Calculated properties

elementary step CH2CCHC* → CHCCHC* + H* on the Si-terminated (210) surface of HfSi (cell with b < c < a) by RPBE//rev-vdW-DF2 -> forward activation barrier from the adsorbed reactant 1.49 eV
gaseous ZrH3Cl, name: chlorotrihydridozirconium by binary-encounter-Bethe (BEB) theory on G0W0 levels//ωB97X-D3(BJ) (remark: not checked against measurements) -> 12 eV total electron ionisation (EI) cross-section 0.228 Å², 15 eV total electron ionisation (EI) cross-section 1.90 Å², 20 eV total electron ionisation (EI) cross-section 4.51 Å², 30 eV total electron ionisation (EI) cross-section 7.46 Å², 50 eV total electron ionisation (EI) cross-section 9.41 Å², 70 eV total electron ionisation (EI) cross-section 9.63 Å²
a-InZnO (In:Zn = 2:1), O atom (neighbours Zn at 2.02 Å (which has 4 O), In at 2.17 Å (5 O), In at 2.20 Å (5 O), In at 2.43 Å (6 O)), defect-free, quenched sample 4, 1 eV broadening, energy scale calibrated to ZnO's measured peak by r²SCAN with half a core hole (remark: not checked against measurements; a learned potential made the glass) -> O K-edge XANES peak height (absolute cross section, peak 1 of 4) 1.14 Mb, oxygen K-edge photoabsorption cross section at peak 2 of 4 1.06 Mb, oxygen K-edge X-ray absorption cross section at peak 3 of 4 0.76 Mb, O K-edge NEXAFS peak height (absolute cross section, 4th of 4 peaks) 0.39 Mb
silicon-doped GaP (F-43m) with a dopant concentration of 3.9×10²⁰ atoms/cm³ (1.56% of the phosphorus replaced), periodic array of neutral dopants, at the undoped r2SCAN lattice, no spin-orbit coupling by DFT (r2SCAN) (remark: not checked against measurements) -> penetration of the Fermi level into the valence band of the impurity-free host with as many holes in a uniform negative background 0.137 eV
a-GaZnO (Ga:Zn = 2:1), O atom (bonded to 3 Ga; 2.84 Å from the defect) at an O vacancy (charge 0; the missing O was bonded to 2 Ga and 1 Zn; nearest metals Ga at 1.5 Å, Ga at 1.6 Å, Zn at 3.3 Å, Ga at 3.3 Å and Ga at 3.5 Å) by DFT (r2SCAN) (remark: such values missed their lab check; a learned potential made the glass) -> ¹⁷O QCC (C_Q) 4.83 MHz, electric-field-gradient (EFG) asymmetry η 0.30
RuTi in Pm-3m, Cl interstitial, most stable site, Cl next to 2 Ru and 4 Ti, Cl taken from Cl2 gas by RPBE on rescaled r²SCAN geometries (remark: not checked against measurements) -> energy of solution ΔE_sol (ZPE not included) 5.13 eV, solution energy including r2SCAN zero-point energy 5.19 eV
β-Ga2O3 (C2/m) with Tl on 1.67% of the Ga sites (6.3×10²⁰ cm⁻³), periodic array of neutral dopants, site beside 6 O, at the undoped r2SCAN lattice, site symmetry m, no spin-orbit coupling by TASK on r²SCAN geometries (remark: the same calculation in HSE06 missed its lab check; another form is close in energy, and other methods may prefer it) -> calculated doping-induced band gap change between the host-like band edges -0.143 eV
hydroxylated wurtzite ZnO(0001), with 5.6 bridging OH per nm², C atom (in C5H13InNO; bonded to 3 H and N; one of 2 alike) of the adsorbed product of the step O-InMe(dmp)* + H2O → O-In(OH)(dmp)* + CH4 (earlier: InMe2(dmp) binds at O-H and loses Me as CH4; dmp = 3-dimethylaminopropyl), coverage 0.92 per nm² by HSE06 ΔSCF on r²SCAN+rVV10 geometries (remark: not checked against measurements; the slab has an unscreened polarization field; the product may have lower forms) -> core-level C 1s binding-energy shift (relative to C bonded to 3 H and N in gaseous InMe2(dmp)) -2.32 eV
decomposition of chemisorbed or physisorbed CH2CH to surface-bound CH2C and H on Hf/N-terminated HfN(100) by optB88-vdW//rev-vdW-DF2 (remark: the same calculation in rev-vdW-DF2 missed its lab check) -> forward activation barrier from the adsorbed reactant 1.30 eV
InP, In-site Be adjacent to P-site O, in its lowest form at each charge by hybrid DFT (HSE06) -> relaxation volume in charge state 0 -31.1 Å3, slope of the defect formation energy versus biaxial strain in the (001) plane (tensile positive) for charge state 0 125 meV/%, strain derivative of the defect formation energy for uniaxial stress along [110] (tensile strain positive), charge state 0, minimum over defect orientations 18 meV/%, dE_f/dε for uniaxial stress ∥ [110] (ε > 0 in tension, q = 0, max. over orientations) 106 meV/%
rhenium adatom on cobalt (0001) by transition-state theory on r²SCAN+rVV10 with RPBE's prefactor (remark: this method missed its lab check on barriers; only a scale, as the barrier is under 3 kT) -> rate constant k_hop(400 °C) per path, easiest direction 2.4e+11 s⁻¹
a-GaZnO (Ga:Zn = 1:5), Ga atom (bonded to 4 O at 1.82 to 1.85 Å), defect-free, quenched sample 3 by HSE06 on r²SCAN geometries (remark: such values missed their lab check; a learned potential made the glass) -> ⁷¹Ga quadrupole coupling constant (C_Q) -7.9 MHz